Computed values

According to r2SCAN on HSE06 geometries, Zr replacing Hf neighboring La replacing Hf in m-hafnium(IV) oxide (charge 0, spin 1/2, about C1 symmetry, nucleus: O with 1 O at 2.09 Å and 4 Hf at 2.19 to 2.46 Å, 2.09 Å from the atom with the most spin) (remark: in a test radical the isotropic part was over 25% off the all-electron value) has an isotropic hyperfine parameter a for ¹⁷O of -93.8 MHz and an A_dip(¹⁷O) (A∥ = A_iso + 2A_dip) of -69.1 MHz.